First-principles data

GaN (P63mc), recoiling Ga atom, wurtzite structure, bonded to 4 N, 192-atom cell at 0 K, kicked about 3° off [10-10], 59° from pointing at a bonded neighbour, on a line that passes 0.6 Å from the N atom 3.7 Å ahead; r2SCAN molecular dynamics; peak kinetic energy of the most energetic secondary recoil for a primary recoil of 35.7 eV: 4.9 eV; peak kinetic energy of the most energetic secondary recoil for a primary recoil of 42.8 eV: 5.5 eV; peak kinetic energy of the most energetic secondary recoil for a primary recoil of 46.9 eV: 6.4 eV; peak kinetic energy of the most energetic secondary recoil for a primary recoil of 51.4 eV: 7.6 eV
Si2N2O, recoiling Si atom, sinoite structure, axes c < b < a, bonded to 3 N and 1 O, 200-atom cell at 0 K, kicked along [-0.32 1 -0.84], 36° from pointing at a bonded neighbour, on a line that passes 1.0 Å from the O atom 3.6 Å ahead; r2SCAN molecular dynamics; peak kinetic energy of the most energetic secondary recoil for a primary recoil of 74 eV: 9.4 eV; peak kinetic energy of the most energetic secondary recoil for a primary recoil of 88.7 eV: 10.7 eV; peak kinetic energy of the most energetic secondary recoil for a primary recoil of 97.2 eV: 11.3 eV; peak kinetic energy of the most energetic secondary recoil for a primary recoil of 106 eV: 10.7 eV